| Crystal | Space group | Functional | Formation energy from the elements [eV atom⁻¹] |
|---|---|---|---|
| Mo4Ta | I4/mmm, no. 139 | r²SCAN | -0.1 |
| Pd5Te | C2/m, no. 12 | r²SCAN+rVV10 | -0.2 |
| Fe6CoAl | P4/mmm | r²SCAN | -0.1 |
| Pt2Te3 | R-3m | rev-vdW-DF2 | -0.4 |
| Mo2Nb5Ta5 | P4/mmm, no. 123 | r²SCAN | -0.1 |
| La2GeTe4 | C2/m | r²SCAN+rVV10 | -1.2 |
| TaLiF6 | R-3, no. 148 | r²SCAN+D4 | -3.5 |
| MoCaN3 | C2/m, no. 12 | HSE | -0.6 |
| PtSmGe | Pnma, no. 62 | r²SCAN | -1.2 |
| Cr4Mn3CeO12 | Im-3, no. 204 | r²SCAN+U | -2.5 |
| rhombohedral NdAl3B4O12 | - | r²SCANh | -3.1 |
| VTi2 | I4/mmm, no. 139 | GGA-PBEsol | 0.1 |
| Sr3MgGeN4 | Pnna | HSE | -0.7 |
| Ge5Se6 | C2/m, no. 12 | r²SCAN | -0.1 |
| TlNa7 | Fm-3m, no. 225 | r²SCAN | 0.0 |
| Al2Hf4CN | P-3m1, no. 164 | r²SCAN | -1.0 |